Calculated properties

[r2SCAN+rVV10] NaCa2AcS4 (space group No. 10): electron effective mass for density of states calculations = 0.71 m_0, conduction band effective density of states N_c at room temperature = 1.5e+19 cm⁻³, energy of the next conduction band above the lowest one = 2.04 eV, effective mass of a hole (m*_h) = 1.4 m_0, effective hole mass for density of states calculations = 1.9 m_0, 300 K effective density of valence-band states N_V = 6.5e+19 cm⁻³
[DFT-r2SCAN] Ca2TiIr3Ge4 (space group P-4m2): hyperbolic bandwidth = 0.00 eV, average interband ε₂ between 800 and 2500 nm = 32
[DFT-r2SCAN] Ni4GaP (space group No. 26): color coordinate L* = 78, CIE 1976 a* coordinate = -1, CIELAB b* = 1, CIE 1976 a,b chroma = 2
[DFT-r2SCAN] Ca2HfZrN4 (space group No. 10): 11 component of the elastic stiffness tensor in Voigt notation = 389 GPa, 12 component of the elastic stiffness tensor in Voigt notation = 88.7 GPa, 13 component of the elastic stiffness tensor in Voigt notation = 72.6 GPa, 22 component of the elastic stiffness tensor in Voigt notation = 389 GPa, 23 component of the elastic stiffness tensor in Voigt notation = 72.8 GPa, 33 component of the elastic stiffness tensor in Voigt notation = 360 GPa